Computed values

Crystal	Symmetry	System	Functional	Remark	Result
Cu2InGaSe4	I-4	-	PET-MAD-S 1.6 (machine-learned potential)	-	formation enthalpy -0.47 eV per atom
CoNi<sub>5</sub>Cu<sub>4</sub> (110) surface	P4/mmm	5.2 Å thick film	DFT-PBEsol	-	electronic DOS in a window of about ±0.2 eV centered on the Fermi energy 1.363 states/eV per atom; maximum site-projected spin moment 1.914 μB
A15 Mo<sub>3</sub>Si	Pm-3n	-	HISS	-	electronic DOS in a window of about ±0.4 eV centered on the Fermi energy 0.356 states/eV per atom
infinite-layer SrCuO<sub>2</sub>	P4/mmm	Ce<sub>Sr</sub> center, 1 in every 8 substituted	DFT (r2SCAN)	-	cell length a 3.938 Å; c lattice constant 3.381 Å; average distance from the dopant site to its 8 nearest neighbors 2.428 Å; change in average atomic volume -0.320 %
ZrVCuAgGa<sub>4</sub>	Pmm2	-	BEEF-vdW	doubtful: it includes the strain energy of another functional's geometry	excess enthalpy over a mechanical mixture of P4mm ZrVCu<sub>2</sub>Ga<sub>4</sub> and P4mm ZrVAg<sub>2</sub>Ga<sub>4</sub> 23.61 meV/atom
YbCo<sub>3</sub>	R-3m	Ru<sub>Co</sub> center (site 2 of 3), doped with 11.1% ruthenium	DFT-PBEsol	-	c lattice constant 23.95 Å; average distance from the dopant site to its 6 nearest neighbors 2.457 Å
InGaSe<sub>3</sub> (010) surface	Cc	6.0 Å thick film	HISS	-	CBM depth below vacuum 4.07 eV
ordered Zr<sub>0.375</sub>Ti<sub>0.625</sub>N	F222	P<sub>N</sub> center (site 2 of 5), 1 in every 16 substituted	DFT (LDA)	-	electronic DOS in a window of about ±0.4 eV centered on the Fermi energy 0.424 states/eV per atom
NbWMn4	F-43m	neutral N interstitial, 24-atom cell, from the pure elements	PET-OMat-S (machine-learned potential)	-	formation energy 0.23 eV
ordered W<sub>0.5</sub>Mo<sub>0.5</sub>Ru<sub>3</sub>	P-3m1	neutral Mo<sub>Ru</sub> center (next to 3 Mo, 8 Ru and 1 W), 48-atom cell, chemical potentials of the pure elements	SG4	doubtful: it includes the strain energy of another functional's geometry	formation energy 0.49 eV
TaNbRh<sub>6</sub>Co<sub>6</sub>Al<sub>2</sub>	Imm2	-	SOGGA11	-	computed E<sub>gap</sub> 0.00 eV
TaFe<sub>2</sub>Al	P4/mmm	neutral Ta<sub>Al</sub> center, 32-atom cell, chemical potentials of the pure elements	PET-OMat-S (machine-learned potential)	-	formation energy 0.75 eV
Mn<sub>2</sub>CoPd<sub>8</sub>	C2/m	-	MACE-MPA-0 (machine-learned potential)	-	mean atomic volume 15.0 Å^3/atom
YCu<sub>3</sub>P<sub>2</sub>	P-3m1	Zn<sub>Cu</sub> center (7-fold site), doped with 16.7% zinc	hybrid DFT (HSE06)	-	electronic DOS in a window of about ±0.4 eV centered on the Fermi energy 0.192 states/eV per atom
InGaSeTe	P3m1	2D sheet, 2-layer	PET-MAD-S 1.6+D3(BJ) (machine-learned potential)	-	energy of cleavage 0.32 J/m²
GaAlIn4P3Sb3	#25	-	PET-MAD-S 1.6 (machine-learned potential)	-	mean atomic volume 28.0 Å^3/atom